First-principles data

Compound; Symmetry; Theory; Remark; Enthalpy of mixing ΔH_mix from the P4/mbm end members CsCaCl3 and CsCaBr3 [meV atom⁻¹]
orthorhombic CsCaBr2Cl; Cmmm, no. 65; LDA; doubtful: it includes the strain energy of another functional's geometry; 0.897